At the DFT-r2SCAN level, an O atom (bonded to 2 In and 1 Ga; 2.45 Å from the defect) at an O vacancy with one H 2.2 Å away (charge -1; as H on metal; the missing O was bonded to 2 In and 1 Zn; the metals nearest to the vacant site are In at 1.6 Å, Zn at 1.7 Å, In at 2.4 Å, Ga at 3.3 Å and In at 3.5 Å) in amorphous mixed oxide of indium, gallium and zinc in the atomic proportions 3:1:1 (remark: not checked against measurements; a learned potential made the glass; it may ionize in a larger cell; metals trap two of the electrons, and in HSE06 such forms are almost never as stable as charge +1; without the cell's charged background, about 0.2 eV higher per unit of positive charge; with the core hole its sign may differ) shows an O 1s BE shift (initial state only) vs. mean O BE of the defect-free film of -0.09 eV and an initial-state O 1s core-level shift (CLS) from the same atom's binding energy in the pristine structure of -0.05 eV.